Crystal & Symmetry & Method & Speed of sound (longitudinal, polycrystalline) [km s⁻¹] & Transverse elastic wave velocity in the polycrystal [km s⁻¹] & θ_D from elastic constants [K] \\
\hline
orthorhombic AlGaSb2 & Pmn2_1, #31 & GGA-PBE & 4.293 & 2.494 & 264.8 \\